Simulation summary

Rb2Ag(SCN)3 (P21/c) by r2SCAN meta-GGA → m_e* (DOS) 0.97 m_0, effective density of states in the conduction band at 300 K 2.4e+19 cm⁻³, energy distance from the lowest conduction band to the next 0.09 eV, effective mass of a hole (m*_h) 3.8 m_0, hole DOS effective mass 3.9 m_0, effective density of states for holes at T = 300 K 1.9e+20 cm⁻³
CsMnPO3F3 (C2221) by r²SCAN+U → m_e* (DOS) 6.8 m_0, effective density of states in the conduction band at 300 K 4.4e+20 cm⁻³, energy separation to the next conduction band of the same spin 0.33 eV, effective mass of a hole (m*_h) 39 m_0, hole DOS effective mass 10 m_0, effective density of states for holes at T = 300 K 8.5e+20 cm⁻³
Sr5O(PO4)3 (P63/m) by r2SCAN meta-GGA → m_e* (DOS) 11 m_0, effective density of states in the conduction band at 300 K 9.3e+20 cm⁻³, energy separation to the next conduction band of the same spin 4.31 eV, effective mass of a hole (m*_h) 14 m_0, hole DOS effective mass 14 m_0, effective density of states for holes at T = 300 K 1.3e+21 cm⁻³
La2YCuS5 (Pnma) by r2SCAN meta-GGA → m_e* (DOS) 0.76 m_0, effective density of states in the conduction band at 300 K 1.7e+19 cm⁻³, energy distance from the lowest conduction band to the next 0.19 eV, effective mass of a hole (m*_h) 2.4 m_0, hole DOS effective mass 2.7 m_0, effective density of states for holes at T = 300 K 1.1e+20 cm⁻³
K4CuSi2O7 (P-1) by r2SCAN meta-GGA → m_e* (DOS) 22 m_0, effective density of states in the conduction band at 300 K 2.5e+21 cm⁻³, energy separation to the next conduction band of the same spin 1.47 eV, hole DOS effective mass 18 m_0, effective density of states for holes at T = 300 K 1.9e+21 cm⁻³, spacing between the uppermost valence band and the next one of like spin 0.81 eV
Ba2YGaTe5 (Cmc21) by r²SCAN+rVV10 → m_e* (DOS) 0.30 m_0, effective density of states in the conduction band at 300 K 4.1e+18 cm⁻³, energy distance from the lowest conduction band to the next 0.47 eV, effective mass of a hole (m*_h) 0.68 m_0, hole DOS effective mass 0.86 m_0, effective density of states for holes at T = 300 K 2e+19 cm⁻³
Fr2EuAgF6 (Fm-3m) by r2SCAN meta-GGA → m_e* (DOS) 12 m_0, effective density of states in the conduction band at 300 K 9.9e+20 cm⁻³, energy separation to the next conduction band of the same spin 3.24 eV, effective mass of a hole (m*_h) 2.2 m_0, hole DOS effective mass 3.6 m_0, effective density of states for holes at T = 300 K 1.7e+20 cm⁻³
GaSbS3 (P21/c) by r²SCAN+rVV10 → m_e* (DOS) 2.3 m_0, effective density of states in the conduction band at 300 K 8.9e+19 cm⁻³, energy distance from the lowest conduction band to the next 0.00 eV, effective mass of a hole (m*_h) 1.2 m_0, hole DOS effective mass 1.8 m_0, effective density of states for holes at T = 300 K 5.9e+19 cm⁻³